Calculated properties

We ran r2SCAN+rVV10 on an unsupported (111) nanosheet comprising 2 cationic layers of orthorhombic Pca21-ZrO₂ (polar along c, added OH⁻/H⁺ ion pairs at 1 per 46 Å² cell, anion on the positive face and cation on the negative) (remark: not checked against measurements) and found that its surface stress along the cell's 7.17 Å edge (positive if tensile) is 4.83 N/m, its surface stress perpendicular to the cell's 7.17 Å edge (positive if tensile) is 2.64 N/m and its magnitude of the shear surface stress along the cell's 7.17 Å edge is 0.15 N/m.